Computed values

- rhombohedral Rb3NbSe3Te [R3m]: HSE06 a-axis lattice constant 11.41 angstrom, c-axis length 8.222 angstrom
- MgZn3Se3Te [Amm2]: r2SCAN a-axis lattice constant 4.134 angstrom, unit cell dimension b 8.279 angstrom, c-axis length 11.70 angstrom